DFT results

formula & space group & case & method & result \\
\hline
HfTiGe$_2$Si$_2$ & C2, No. 5 & (100)-oriented surface, t$_{film}$ = 6.5 Å & PBEsol & average nearest-neighbor distance ⟨d$_{NN}$⟩ 2.602 angstrom; film thickness measured between the outermost atomic centers 4.533 angstrom; shortest interatomic distance 2.505 angstrom \\
HfZrNbN3 & Imm2 & (010) surface, 8.9 Å film & PBEsol & average nearest-neighbor distance ⟨d$_{NN}$⟩ 2.182 angstrom; film thickness measured between the outermost atomic centers 6.991 angstrom; shortest interatomic distance 2.121 angstrom \\
GaS & R-3m & sheet, 1 layer & r2SCAN+D3(BJ) & average nearest-neighbor distance ⟨d$_{NN}$⟩ 2.330 angstrom; thickness excluding van der Waals radii 4.577 angstrom; lattice constant a 3.583 angstrom \\
NiGaS$_2$Br$_2$ & Pmm2, No. 25 & 2D form, 1-layer & rVV10 & average nearest-neighbor distance ⟨d$_{NN}$⟩ 2.402 angstrom; thickness excluding van der Waals radii 5.478 angstrom; lattice constant a 3.497 angstrom; unit-cell edge length b 4.981 angstrom \\
GeSiO$_4$ & P-42$_1$m, No. 113 & (100)-oriented surface, t$_{film}$ = 8.6 Å & PBEsol & average nearest-neighbor distance ⟨d$_{NN}$⟩ 1.777 angstrom; film thickness measured between the outermost atomic centers 8.417 angstrom; shortest interatomic distance 1.710 angstrom \\
HfSn$_2$SSe$_5$ & Cm, No. 8 & 2D form, 2 layers thick & PBE+D3(BJ) & average nearest-neighbor distance ⟨d$_{NN}$⟩ 2.659 angstrom; thickness excluding van der Waals radii 9.308 angstrom; average layer-to-layer distance 6.069 angstrom \\
V$_2$CAs MAX phase & - & (11-20)-oriented surface, t$_{film}$ = 6.1 Å & r2SCAN & average nearest-neighbor distance ⟨d$_{NN}$⟩ 2.112 angstrom; film thickness measured between the outermost atomic centers 5.488 angstrom; shortest interatomic distance 1.978 angstrom \\
NbSi2 & - & (0001) film, about 9 Å thick, with Ti for the outermost Nb & PBEsol & average nearest-neighbor distance ⟨d$_{NN}$⟩ 2.559 angstrom; thickness excluding van der Waals radii 6.588 angstrom; shortest interatomic distance between a substituted site and the remainder of the film 2.559 angstrom \\
TiWMoNi & F-43m, No. 216 & (110)-oriented surface, t$_{film}$ = 8.7 Å & PBE & average nearest-neighbor distance ⟨d$_{NN}$⟩ 2.587 angstrom; film thickness measured between the outermost atomic centers 6.562 angstrom; shortest interatomic distance 2.526 angstrom \\
CaMg2Bi2 & P-3m1 & (11-20) surface, 9.6 Å film & PBE & average nearest-neighbor distance ⟨d$_{NN}$⟩ 2.982 angstrom; film thickness measured between the outermost atomic centers 7.637 angstrom; shortest interatomic distance 2.909 angstrom \\
Mg$_5$Au & R32, No. 155 & (10-10)-oriented surface, t$_{film}$ = 4.6 Å & PBE & average nearest-neighbor distance ⟨d$_{NN}$⟩ 2.798 angstrom; film thickness measured between the outermost atomic centers 3.968 angstrom; shortest interatomic distance 2.694 angstrom \\
HfTiO$_4$ & P2$_1$, No. 4 & (001)-oriented surface, t$_{film}$ = 15.1 Å & PBEsol & average nearest-neighbor distance ⟨d$_{NN}$⟩ 1.969 angstrom; film thickness measured between the outermost atomic centers 14.37 angstrom; shortest interatomic distance 1.880 angstrom \\